[r²SCAN+rVV10] amorphous GeS2 network, one NH3 molecule, transition-state structure in one cell's limiting constriction, whose centre lies 2.67 Å from the nearest atom of the undistorted network, shortest contact 2.60 Å from guest H to host S (remark: a learned potential made the glass; one of the path's saddles is unconfirmed, so the barrier may be too low; a lower path may be missing): total Bader charge of the molecule = 0.01 e, maximum intramolecular bond distance = 1.021 Å, maximum displacement d_max of any glass atom = 0.68 Å, energy cost of deforming the glass = 0.20 eV
[r²SCAN+rVV10] amorphous GeSe2, one CO2 molecule, at one cell's bottleneck, centred 1.75 Å from the nearest atom of the undisturbed glass, closest contact C to Se 2.99 Å, at the transition state (remark: a learned potential made the glass; counted from a lower form of the glass): total Bader charge of the molecule = -0.11 e, maximum intramolecular bond distance = 1.172 Å, maximum displacement d_max of any glass atom = 1.69 Å, energy cost of deforming the glass = 0.96 eV
[r²SCAN+rVV10] amorphous Al3O3N network, one N2 molecule, at one cell's bottleneck, in a ring of 5 Al, 1 N and 4 O atoms, centred 0.92 Å from the nearest atom of the undisturbed glass, closest contact N to O 2.19 Å, at the transition state (remark: a learned potential made the glass; bonds of the glass change; for the intact gas, which may also react with the glass; the gas is partly an ion, which semilocal DFT favours; one of the path's saddles is unconfirmed, so the barrier may be too low): total Bader charge of the molecule = -0.32 e, internuclear distance of the molecule's bond = 1.132 Å, maximum displacement d_max of any glass atom = 1.93 Å, energy cost of deforming the glass = 1.66 eV, residual E_strain (gas removed) = 0.59 eV